At the transition-state theory on optB88-vdW//r2SCAN+rVV10 level, the reaction [C3H7O]* + Mo(CO)6 → [C3H7O]Mo(CO)5* + CO at a full inhibitor layer of isopropanol (bound by iPrOH + OH* → C3H7O* + H2O; 3.6 per nm²) on amorphous Al2O3 with 7.2 OH per nm² (1.11 nm² cell, gas at 10 Pa) (remark: not checked against measurements; one patch of a glass that a learned potential made; the slab has a lower form; with estimated vibrations) shows a log10 of the net rate per site in s⁻¹, ignoring competing reactions (150 °C) of -14.1, a log10 of the net rate per site in s⁻¹, ignoring competing reactions (250 °C) of -11.4 and a log10 of the net rate per site in s⁻¹, ignoring competing reactions (350 °C) of -9.6.
At the RPBE//rev-vdW-DF2 level, the reaction Al(CH3)2F* → Al(CH3)2* + F* on Al-terminated Al3Ta(110) (remark: this method puts whole depositions too far uphill) shows a reaction energy (each species adsorbed separately) of 0.57 eV.
At the r2SCAN with semicore states level, an In atom (bonded to 5 O at 2.03 to 2.22 Å) in amorphous In-Ga-Zn-O (In:Ga:Zn = 5:1:3) (pristine structure from quench run 2) (remark: such values missed their lab check, which had only other elements; a learned potential made the glass) shows a quadrupole coupling C_Q of ¹¹⁵In of -228 MHz.
At the LAK on r2SCAN geometries level, the O atom (of those within 4 Å) whose 1s level changes most at an O vacancy holding two H (charge 0) in amorphous In-Ga-Zn-O (In:Ga:Zn = 1:2:1) (remark: such values missed their lab check; a learned potential made the glass; some sites include a lasting rearrangement of the glass) shows a size of the quadrupole coupling C_Q of ¹⁷O (mean over 4 sites) of 3.21 MHz, a size of the quadrupole coupling C_Q of ¹⁷O (lowest of 4 sites) of 1.79 MHz, a size of the quadrupole coupling C_Q of ¹⁷O (highest of 4 sites) of 4.78 MHz and a scatter (1σ) of the size of the quadrupole coupling C_Q of ¹⁷O (over 4 sites) of 1.26 MHz.
At the r2SCAN+rVV10 level, a surface Ga atom (bonded to 3 As, and to O of the adsorbate; 0.5 Å below the adsorbate-free surface's top heavy atom; one of 2 alike) beside the adsorbed product of the step MoO2Cl2 → MoO2Cl* + Cl* on bare GaAs(110) (coverage 0.74 per nm²) (remark: the product may have lower forms) shows a shortest bond length Ga-As of 2.42 Å, a longest bond length Ga-As of 2.45 Å and a bond length Ga-O (to the adsorbate) of 2.15 Å.
According to transition-state theory on PBE0-D3(BJ), the gas-phase reaction Si(NHMe)(OMe)3 → SiH(OMe)3 + HN=CH2 (remark: not checked against measurements) has a log10 of the high-pressure rate constant in s⁻¹ (200 °C) of -24.0, a log10 of the high-pressure rate constant in s⁻¹ (300 °C) of -17.6 and a log10 of the high-pressure rate constant in s⁻¹ (400 °C) of -13.1.
At the PBE0-D3(BJ)//ωB97X-D3(BJ) level, the gas-phase dissociative electron attachment e⁻ + TaCl4(StBu) → TaCl3(StBu)⁻ + Cl (remark: not checked against measurements) shows a thermochemical threshold energy at 0 K of 1.99 eV.
At the HSE06 ΔSCF on r2SCAN+rVV10 geometries level, a surface Si atom (bonded to O, 2 Si and Ge; 1.6 Å below the surface's top heavy atom) of dimerized (100) face of Si0.5Ge0.5, each dimer carrying OH on its silicon atom and H on its germanium atom, with the OH groups zigzagging from side to side along the row (remark: one random arrangement of the alloy) shows a core-level Si 2p3/2 binding energy (from the vacuum level, calibrated to one measured line) of 104.60 eV and a core-level Si 2p3/2 binding-energy shift (relative to the substrate's own line) of 0.87 eV.
At the RPBE//rev-vdW-DF2 level, PtF on the silicon-terminated PtSi(011) surface, Miller index referred to axes b < a < c (remark: the same calculation in rev-vdW-DF2 missed its lab check; some starts fell apart, so it may be short-lived) shows a formation energy (against Pt(s), HF(g) and H2(g)) of 0.08 eV.
At the r2SCAN on HSE06 geometries level, Fe in an interstitial position in 4H-carborundum (P63mc) (4H polytype, charge -1, spin 1/2, about C1 symmetry, nucleus: C with 4 Si at 1.78 to 1.94 Å and 1 Fe at 2.02 Å, 2.02 Å from the atom with the most spin) (remark: in a test radical the isotropic part was over 25% off the all-electron value) shows an isotropic ¹³C hyperfine coupling a of -6.64 MHz and an axial ¹³C hyperfine coupling b (A∥ = a + 2b) of 2.45 MHz.
At the ωB97M-V//ωB97X-D3(BJ) level, gaseous GeMe3(OAc) (name: (acetato)trimethylgermane) (remark: not checked against measurements) shows a vertical ionization energy of 9.86 eV and an adiabatic ionization energy of 8.80 eV.
At the scalar-relativistic Hartree-Fock level, an isolated pair of neutral P and Ti atoms (lowest electronic state found, relative to the separate atoms) (remark: not checked against measurements) shows an interaction energy (1.6 Å apart) of 6.714 eV, an interaction energy (1.8 Å apart) of 3.007 eV and an interaction energy (2 Å apart) of 1.085 eV.
According to HSE06 on r2SCAN+rVV10 geometries, wurtzite Al0.75Sc0.25N with Be on 18.8% of the cation sites and compensating vacancies on 6.25% of the N sites (σ = 0, single SQS configuration, Al27Sc12Be9N45) (remark: this method missed its lab check) has a calculated band gap (counting any defect levels) of 3.13 eV.
At the r2SCAN on r2SCAN+rVV10 geometries level, a C atom (in a molecule with no bond to the surface; bonded to 3 H and N; one of 6 alike) of intact adsorbed HfCp(NMe2)3 on α-cristobalite SiO2(101) surface with 4.9 single silanol groups per nm² (surface concentration Γ = 0.61 nm⁻²) shows a Bader charge of C (ground state) of 0.41 e, a Bader charge of C (with the core hole, counting its charge) of -0.73 e, an adsorbate's gain of Bader electrons with the core hole (which overstates the charge transfer) of 0.05 and a range of the initial-state C 1s shifts over the like atoms (highest less lowest) of 0.51 eV.
According to PBEsol on HSE06 geometries, a C dangling bond (backed by three Si) (charge 0; spin moment 1 μB; 0.9 Å into the 4H-SiC from the interface at the C face (000-1) of 4H-SiC; nearest its centre are C at 0.0 Å, Si at 1.9 Å and Si at 1.9 Å) in a stack of SiO2 on the {0001} faces of 4H-SiC (structural model 4) (remark: atoms' shifts narrowly missed their lab check; one small model of the interface) has an initial-state C 1s binding-energy shift caused by the defect (one atom 0.0 Å from the defect's centre) of 0.40 eV, an initial-state Si 2p binding-energy shift caused by the defect (mean over 3 atoms 1.9 Å from the defect's centre) of -0.05 eV, an initial-state C 1s binding-energy shift caused by the defect (mean over 2 atoms 2.9 Å from the defect's centre) of 0.06 eV, an initial-state Si 2p binding-energy shift caused by the defect (one atom 2.9 Å from the defect's centre) of 0.02 eV, an initial-state C 1s binding-energy shift caused by the defect (one atom 3.0 Å from the defect's centre) of 0.02 eV and an initial-state C 1s binding-energy shift caused by the defect (mean over 6 atoms 3.1 Å from the defect's centre) of 0.00 eV.
According to ωB97M-V//r2SCAN+rVV10, the reaction H2(g) + Cl* → H* + HCl(g) (exchange with a surface group; the two bonds swap partners) at a surface Si atom that is rebonded to a step on stepped Si(001)-2x1:Cl surface, SB steps, rebonded edge structure (slab model with a 4.73 nm² lateral cell) (remark: not checked against measurements) has an adsorption energy before reaction (negative if bound) of -0.14 eV, a reaction energy (from the separated reactants to the separated products) of 0.71 eV and a reaction energy (from the separated reactants to the adsorbed products, before desorption) of 0.72 eV.
At the r2SCAN + Landauer transport level, the oxygen-containing [1-10] symmetric tilt boundary Σ11(332) in bcc molybdenum (interstitial solute, areal density 1.07 nm⁻²) (remark: this method missed its lab check on pure metals' clean boundaries; may not be converged) shows a specific resistance added to the clean boundary's of 0.015 fΩ m², a specific resistance of 0.929 fΩ m², a mean electron reflection probability of 52.8 % and a Landauer conductance per area of 0.5683 ×10¹⁵ S/m².
According to PBE0-D3(BJ)/SMD//B3LYP-D4, the aqueous cleavage of the Si-O bond of SiF3-OSiH3 (a cluster model of SiO2) by H2F3⁻ (3 further explicit waters, etchant at 1 mol/L, associative path) (remark: this method missed its lab check) has a Gibbs energy of the fourth transition state relative to the separated reactants (Si-O breaks, 25 °C) of -6.4 kJ/mol and a Gibbs energy of the product complex relative to the separated reactants (25 °C) of -26.8 kJ/mol.
At the DFT-LDA level, a periodic stack of TiO2 and HfO2 (100) layers sharing one rutile lattice (2 and 1 cation planes in turn, stress-free, space group Pnn2, the ideal rutile cell's axes) (remark: not checked against measurements; the rutile cell can't hold a distortion that may lower it; the cell is polar, so this may be a frozen ferroelectric's response; undoped rutile TiO2 comes out much too soft) shows an ionic polarization from formal charges of 17.2 μC/cm².
According to HSE, palladium silver phosphide (Pd5AgP) (P4/mmm) (r²SCAN geometry) has a ballistic conductance per area (across the (001) plane) of 0.577 ×10¹⁵ S/m², a ballistic conductance per area (across the (100) plane) of 0.521 ×10¹⁵ S/m², a ballistic conductance per area (across the (110) plane) of 0.563 ×10¹⁵ S/m², a ballistic conductance per area (across the (101) plane) of 0.548 ×10¹⁵ S/m² and a ballistic conductance per area (across the (111) plane) of 0.561 ×10¹⁵ S/m².
According to one-shot HSE06 on r2SCAN+rVV10 orbitals and geometries, a Pca2_1 Hf0.5Zr0.5O2 (100) slab in vacuum (8 cation layers) (both faces modified, each with 2 × (2 F replacing one O) per 26 Å² cell, Hf and Zr occupying alternate planes, polar along c) (remark: not checked against measurements) has a surface energy (mean of both faces, relative to the crystal and free HF and H2O at 0 K) of -1.09 J/m2, an energy relative to the bulk monoclinic (P21/c) phase and free HF and H2O at 0 K of -150.6 meV per cation, an energy of the crystal that it was cut from relative to the bulk monoclinic (P21/c) phase of 66.1 meV per cation, an energy change from the bare film (per O replaced by 2 F, taking up HF and giving off H2O, negative if favorable) of -2.027 eV and a change in ionisation energy from the bare film (from the bulk band edge, mean of both faces) of 1.51 eV.
According to LAK on r2SCAN geometries, a Ga atom (neighbours O at 1.79, 1.80 and 1.84 Å; nearest metal Zn at 2.85 Å; 1.9 Å from the defect) at an O vacancy (charge +1; the missing O was bonded to 2 In and 1 Ga; nearest metals In at 1.6 Å, Ga at 1.9 Å, Zn at 2.5 Å, In at 2.8 Å and Ga at 3.0 Å) in low-density a-InGaZnO4 (ρ = 4.75 g/cm³) (remark: a learned potential made the glass; this form is never the stable one in HSE06) has a net s spin on the atom (in its PAW sphere) of 0.021 electrons, a net p spin on the atom (in its PAW sphere) of 0.052 electrons and a net d spin on the atom (in its PAW sphere) of 0.016 electrons.
At the transition-state theory on ωB97M-V//PBE0-D3(BJ) level, the gas-phase reaction InH2(OMe) → InH + MeOH (remark: not checked against measurements) shows a log10 of the high-pressure rate constant in s⁻¹ (200 °C) of -7.2, a log10 of the high-pressure rate constant in s⁻¹ (300 °C) of -3.5 and a log10 of the high-pressure rate constant in s⁻¹ (400 °C) of -1.0.
At the GGA-PBEsol level, Sn on Co's site in CoSi (P213) (remark: not checked against measurements; may not be converged with the cell's size) shows a formation energy relative to that of Sn's most stable site (extreme Co-rich limit, where a native defect costs no energy) of 4.94 eV, a formation energy relative to that of Sn's most stable site (extreme Si-rich limit, where a native defect costs no energy) of 0.86 eV and a formation energy relative to that of Sn's most stable site (chemical potentials midway between their two extremes) of 2.90 eV.
At the RPBE level, a fully strained (unrelaxed in-plane) epitaxial Fe layer on Rh(100) (remark: the same calculation in r2SCAN+rVV10 missed its lab check on wetting) shows an energy per atom to add monolayer 1 from the unstrained bulk metal (negative if it wets) of 0.03 eV, an energy per atom to add monolayer 2 from the unstrained bulk metal of 0.06 eV, an energy per atom to add monolayer 3 from the unstrained bulk metal of 0.01 eV, a change in surface energy from the first monolayer, against the bulk metal of 0.06 J/m², a binding energy per atom of the first monolayer against free atoms (positive if bound) of 4.24 eV and an energy per atom to bury the first monolayer under the substrate's top layer of -0.26 eV.
According to one-shot HSE06 on r2SCAN+rVV10 orbitals and geometries, a freestanding (100)-oriented monoclinic HfO2 (P21/c) thin film with a thickness of 6 cation layers (1 O per face in a 27 Å² surface unit cell, each replaced with 2 F) (remark: not checked against measurements; the k-mesh can miss a band edge) has an electron affinity (from the bulk band edge, mean of both faces) of 4.09 eV.
At the RPBE//rev-vdW-DF2 level, atomic O on acac-precovered Ru(0001) (1.9 acac/nm²) (1.59 nm² cell, acac: acetylacetonate) (remark: the same calculation in rev-vdW-DF2 missed its lab check on clean surfaces; the clean surface's cell may differ in width) shows a change in adsorption energy from the clean surface (positive if weaker) of 0.28 eV.
At the RPBE level, 3-atom palladium cluster on the (0001) surface of cobalt (putative global minimum, unreacted with the surface) (remark: the same calculation in r2SCAN+rVV10 missed its lab check; this method wrongly makes the bulk metal magnetic) shows an energy per atom relative to the bulk metal of 0.08 eV.
According to GGA-PBEsol, carbon as an interstitial impurity at the asymmetric 35.4° Σ27 boundary (1 -4 1)∥(-11 -4 5) of bcc tungsten (ML-potential energy ranking 2 of 77 (1 = lowest energy), solute loading 0.78 atoms per nm²) (remark: not checked against measurements) has a segregation energy from its most stable site in bulk W (negative if bound) of -2.45 eV.
According to DD-PBE0, the fluorine-on-oxygen substitutional defect in amorphous indium-gallium-zinc oxide (In:Ga:Zn molar ratio of 4:2:3) (O site originally coordinated by four In atoms at 2.09, 2.19, 2.24 and 2.28 Å) (remark: a learned potential made the glass; not checked against measurements; one site in one model) has a reaction energy of filling the O vacancy (negative if favourable) (from ½F2, charge +2 when empty and +1 when filled, Fermi level at the conduction band minimum) of -4.54 eV.
According to ωB97M-V/SMD//B3LYP-D4 with no outer waters, aqueous [Zn(C5H7O2)(OH)(H2O)3] (octahedral, singlet, ligand bound by 2 carbonyl O; ligand, in any protonation state: acetylacetonate) has a lowest Wiberg bond order from Zn to the ligand's carbonyl O of 0.12, a highest Wiberg bond order from Zn to the ligand's carbonyl O of 0.14, a Wiberg bond order from Zn to hydroxide of 0.22 and a Wiberg bond order from Zn to water of 0.07.
According to ωB97M-V/SMD//B3LYP-D4 with no outer waters, [SiO2(OH)2]²⁻ + C2H5NO2 ⇌ [SiO(C2H3NO2)(OH)2]²⁻ + H2O in water (ligand, in any protonation state: acetohydroxamate) (remark: not checked against measurements, and ωB97M-V/SMD's mean absolute error on binding constants is 8.1 log units) has a log10 of the equilibrium constant at 25 °C of 4.9 and a standard Gibbs energy of reaction at 25 °C of -28.2 kJ/mol.